First-principles data

| Compound | Case | Method | Remark | Result |
|---|---|---|---|---|
| tetragonal (P42/nmc) ZrO2 with uncompensated vacancies on 3.12% of the O sites | stress-free, Zr32O62 cell | r2SCAN | the same calculation in r2SCAN+rVV10 missed its lab check | mean static dielectric constant at fixed strain 54.3; smallest principal component of the clamped static dielectric tensor 18.5; intermediate principal static dielectric constant (strain-clamped) 70.5; largest eigenvalue of the static dielectric tensor at fixed strain 73.8 |
| gas-phase reaction Hf(N(CH3)2)3Cp + cyclo[CH2SiH2CH2SiH2] → Hf(CH2SiH2CH2SiH2N(CH3)2)(N(CH3)2)2Cp | second reactant: a molecular model of a carbosilane ring of two Si; surface modeled: a low-k organosilicate | ωB97X-D3(BJ) | - | charge on the hafnium centre in the product by Hirshfeld partitioning 0.61 e; product Hirshfeld net charge on the reaction-site Si 0.35 e |
| Cu surface vacancy at the fcc Cu (111) surface | ideal, unreconstructed surface | RPBE + transition-state theory with r2SCAN vibrations | the same calculation in r2SCAN missed its lab check on pure metals' adatoms | log₁₀(Dd / cm² s⁻¹) at 300 °C -7.7; log10 of the surface-layer thickness times mass-transport surface diffusivity, δD_s, in cm³/s at 100 °C -27.7; log10 of the surface-layer thickness times mass-transport surface diffusivity, δD_s, in cm³/s at 300 °C -21.3; log10 of the surface-layer thickness times mass-transport surface diffusivity, δD_s, in cm³/s at 400 °C -19.6 |
| a-Si3N4 with an areal density of 4.3 per nm² for NH2 and 4.3 per nm² for NH | reaction [C5H7O2]* + Ti(NMe2)4 → NMe2* + [C5H7O2]Ti(NMe2)3 (Ti(NMe2)4 = tetrakis(dimethylamido)titanium) at a full inhibitor layer of acetylacetone (enol) (bound by Hacac + NH2* → C5H7O2* + NH3; 3.4 per nm²), less one molecule per cell,, 1.16 nm² supercell, gas pressure 10 Pa | transition-state theory on optB88-vdW//r2SCAN+rVV10 | not checked against measurements; from a constrained structure, not a true saddle; its edge-sharing tetrahedra may be unusually reactive; one patch of a glass that a learned potential made; the final products' energy is unknown; the slab has a lower form; with estimated vibrations | log10 of the net rate per site in s⁻¹ at 150 °C, ignoring competing reactions -40.0; log10 of the net rate per site in s⁻¹ at 250 °C, ignoring competing reactions -33.2; log10 of the net rate per site in s⁻¹ at 350 °C, ignoring competing reactions -28.5 |
| bare W(110) | reaction SiH2(NEt2)2 → SiH2(NEt2)* + NEt2* (SiH2(NEt2)2 = bis(diethylamino)silane), 1.13 nm² cell | r2SCAN+rVV10 | not checked against measurements | ΔEr for forming the adsorbed products from the non-interacting reactants -3.79 eV |
| gas-phase reaction Hf(CH3O)(MeCp)2(CH3) + Si(NH2)4 → Hf(NHSi(NH2)3)(CH3O)(MeCp)2 + CH4 | second reactant: a molecular model of an amino group; surface modeled: silicon nitride | ωB97M-V//ωB97X-D3(BJ) | not checked against measurements | enthalpy of the singlet transition state relative to the separated reactants at 298 K 74.5 kJ mol⁻¹ |
| H-Si(100) surface (2×1, 1 H on each dimer atom) | etch step (*Si)SiH3 → *SiH + SiH2(g) (SiH2 leaving; once the site has reacted with 2 H2), cell area 1.18 nm² | HSE06-D3(BJ)//r2SCAN+rVV10 | its k-points omit Γ, so the gap may be too wide; the saddle covers only part of the step | theoretical band gap of the thin slab at the transition state, including surface states 2.18 eV |
| the gas-phase dissociative ionization e⁻ + MgH(NEtMe) → Mg(NEtMe) + H⁺ + 2 e⁻ | - | r2SCAN-D4//ωB97X-D3(BJ) | not checked against measurements | thermodynamic threshold (T = 0 K) 16.46 eV |
| gaseous AlMe(Me-amd) | name: (N,N'-dimethylacetamidinato)(methyl)aluminium | binary-encounter-Bethe (BEB) theory on Hartree-Fock orbitals with an ωB97M-V threshold | not checked against measurements | σ_ion (total, electron impact, 50 eV) 19.2 Å²; σ_ion (total, electron impact, 70 eV) 20.2 Å²; σ_ion (total, electron impact, 100 eV) 19.4 Å²; σ_ion (total, electron impact, 200 eV) 15.3 Å²; σ_ion (total, electron impact, 500 eV) 8.87 Å²; σ_ion (total, electron impact, 1000 eV) 5.36 Å² |
| gas-phase dissociative ionization e⁻ + GeCl3(Me-amd) → GeCl2(Me-amd) + Cl⁺ + 2 e⁻ | Me-amd: N,N'-dimethylacetamidinato | PBE0-D3(BJ)//ωB97X-D3(BJ) | not checked against measurements | thermodynamic threshold (T = 0 K) 16.67 eV |
| hydroxylated α-cristobalite SiO2(101) (single silanols, 4.9 OH/nm²) | O atom (in C5H13O2Si; bonded to C and Si; accepting an H bond from O; one of 2 alike) of the adsorbed product of the step O-H* + Si(nPr)(OMe)3 → O-Si(nPr)(OMe)2* + MeOH, adsorption density 0.61 nm⁻² | r2SCAN ΔSCF on r2SCAN+rVV10 geometries | its lab check passed, but had no case like this; the product may have lower forms | O 1s binding energy (referenced to the vacuum level of the adsorbate-free surface, calibrated to one measured line) 538.34 eV; oxygen 1s core-electron binding energy shift (ΔCEBE) from the same level in the substrate 0.36 eV; initial-state contribution to the O 1s core-level shift relative to the substrate peak 0.36 eV; final-state component of the O 1s CLS (referenced to the substrate line) 0.00 eV |
| gaseous CBr | name: bromomethylidyne radical | PBE0-D3(BJ)//ωB97X-D3(BJ) | not checked against measurements | ionisation energy (vertical) 9.12 eV; vertical electron affinity 1.27 eV; adiabatic electron affinity 1.54 eV; negative-ion vertical detachment energy 1.92 eV |
| amorphous Ta2O5 with 4.7 OH per nm² | reaction Hacac → acac* + H* (by O-H scission; Hacac = acetylacetone (enol)), 1.27 nm² cell, gas at 10 Pa | transition-state theory on r2SCAN+rVV10 | this method missed its lab check on sticking probabilities; one patch of a glass that a learned potential made; the product can fall back, so it assumes a further step that takes 1 s; the product is barely a minimum; the slab has a lower form; with estimated vibrations | log10 of the net rate per site in s⁻¹ at 150 °C, ignoring competing reactions -2.4; log10 of the net rate per site in s⁻¹ at 250 °C, ignoring competing reactions -4.4; log10 of the net rate per site in s⁻¹ at 350 °C, ignoring competing reactions -6.1; log10 of the net rate per site in s⁻¹ at 450 °C, ignoring competing reactions -7.4 |
| cyclo[C(CH2CH2)CH(O)CHCHCHCH]_ads → cyclo[C(CH2CH)CH(O)CHCHCHCH]_ads + H_ads at the ruthenium (10-11) surface | - | optB88-vdW//rev-vdW-DF2 | not checked against measurements | reaction energy for separately adsorbed reactants and products -0.31 eV |
| gaseous RuI⁻ | quintet, anion of: ruthenium monoiodide | r2SCAN-D4//ωB97X-D3(BJ) | the triplet is spin-contaminated, so the true gap may differ much | relative electronic energy of the triplet (quintet = 0) 0.34 eV |
| a-InGaZnO4 model prepared by cooling at 270 K/ps | O atom (bonded to 2 In and 1 Zn; 3.16 Å from the defect) at interstitial H (charge -1; as H on metal; nearest metals Zn at 1.7 Å, In at 1.9 Å, Ga at 2.9 Å, In at 3.1 Å and Ga at 3.5 Å) | HSE06 on r2SCAN geometries | such values missed their lab check; a learned potential made the glass; usually not the lowest form at this charge; includes a lasting rearrangement of the glass | ¹⁷O C_Q 4.41 MHz |
| a-SiOCN containing 11 at.% H (Si40O40N18C10H14 cell) | reaction Si-O + H2O → Si-OH + H-O of one molecule with one Si-O bond, at a single typical bond 1.66 Å long, where the attacked Si has 2 Si–O, 1 Si–N and 1 Si–C bonds and the leaving O has 2 O–Si bonds 120° apart | rev-vdW-DF2 on r2SCAN+rVV10 geometries | the same calculation in r2SCAN+rVV10 missed its lab check on reaction energies; the glass is a bond-switching model; the attacked bond doesn't fully break | ΔEr with respect to the isolated gas molecule and the empty glass host (exothermic if < 0) 1.00 eV |
| [Ru(H2NSO3)(H2O)5]2+ (solvent: water) | octahedral, doublet, ligand bound by 1 amide N; ligand, in any protonation state: sulfamate | B3LYP-D4/C-PCM with no outer waters | - | largest harmonic wavenumber 3780 cm-1 |
| the Σ3 (110) twist grain boundary in rock-salt TaC | - | r2SCAN | not checked against measurements | separation energy per unit area with respect to the crystal's relaxed free surfaces 4.07 J/m²; bulk W_sep on the GB planes 6.85 J/m² |
| gaseous Rh(C2H4)2(acac) | 10 Pa in 100 Pa of N2, acac: acetylacetonate | unimolecular rate theory on ωB97M-V//PBE0-D3(BJ) | this method missed its lab check on main-group rates | log k upper limit (base 10, k in s⁻¹) for total one-step unimolecular decomposition at 100 °C -3.4; log k upper limit (base 10, k in s⁻¹) for total one-step unimolecular decomposition at 200 °C 1.4; log k upper limit (base 10, k in s⁻¹) for total one-step unimolecular decomposition at 300 °C 4.4; log k upper limit (base 10, k in s⁻¹) for total one-step unimolecular decomposition at 400 °C 6.1; temperature at which the upper bound on the total single-step unimolecular decomposition rate constant reaches 0.01 s⁻¹ 125 °C |
| gallium-doped wurtzite Al0.67Sc0.33N (16.7% of cation sites) | (0001)-oriented film at +3% biaxial strain, single Al24Sc16Ga8N48 special quasirandom structure, lowest unconstrained polarization-switching path found for 48 formula units | r2SCAN+rVV10 | - | V‡ per cation site 23.55 Å^3; lattice parameter ratio c/a of the transition-state structure 1.424; theoretical energy band gap (at the transition state) 2.5 eV |
| one Ru atom on defective free-standing monolayer 1H-MoS2 (a single V_S in the upper face) under 2% biaxial tension | adsorbed state for incidence from below | r2SCAN+rVV10 | this method missed its lab check | z − z_mid, with z_mid the mid-plane of the sheet -2.67 Å |
| MFM capacitor at 0 V (ferroelectric: tetragonal P4mm PbTiO3 (001), both electrodes: Pt (001)) | 17 cation planes thick, ending in PbO, fcc Pt strained to fit the film, abrupt single-domain model, with Ca in place of all the outermost cations at its top interface, polarized away from the top interface, planes counted from the interface that the polarization points away from | r2SCAN+rVV10 | not checked against measurements | out-of-plane polar off-centering of cations relative to anions in cation plane 1 0.64 Å; out-of-plane polar off-centering of cations relative to anions in cation plane 2 0.31 Å; out-of-plane polar off-centering of cations relative to anions in cation plane 3 0.41 Å; out-of-plane polar off-centering of cations relative to anions in cation plane 4 0.31 Å; out-of-plane polar off-centering of cations relative to anions in cation plane 5 0.41 Å; out-of-plane polar off-centering of cations relative to anions in cation plane 6 0.31 Å |
| gas-phase dissociation AlH2Ph⁺ → AlH2⁺ + Ph | - | ωB97M-V//ωB97X-D3(BJ) | not checked against measurements | energy of dissociation at 0 K 2.10 eV |